Calculated properties

AlP (P4_2/mnm), compare: structure; GGA-PBEsol; PBEsol band gap 1.67 eV [experiment: AlP (zincblende, F-43m): band gap = 2.45 eV (298 K, indirect)]
Bi2Ba2CsO7(001) slab (I4/mmm); GGA-PBEsol; surface formation energy 0.35 J/m^2
BeSi2C2 (P3m1); r²SCAN; G-modulus 111 GPa; E-modulus 275 GPa
NaBi3S5 (C2/m); a learned potential, on a structure that the potential relaxed and DFT didn't; V_MLIP (MLIP-relaxed geometry, not DFT-relaxed) 25.80 Å³ per atom; energy of formation ΔEf from a machine-learned interatomic potential at the geometry optimized with that potential rather than DFT -0.481 eV/atom; machine-learned force field energy above the hull of competing phases (MLFF-optimised geometry, not optimised by DFT) 36 meV atom⁻¹